Calculated properties

Crystal  Space group  System  Functional  Remark  ⁷³Ge principal hyperfine coupling constant of smallest magnitude [MHz]  ⁷³Ge hyperfine principal value A2 (ordered by magnitude) [MHz]  Largest-magnitude principal value of the ⁷³Ge hyperfine tensor [MHz]
diamond-cubic Ge  Fd-3m  interstitial Ti, at the measured lattice, charge +1, spin 3/2, about Td symmetry, nucleus: Ge with 4 Ge at 2.45 Å, 8.49 Å from the atom with the most spin, mean of 12 alike  DFT-HSE06  the isotropic part lacks core polarization  -0.49  -0.51  -0.52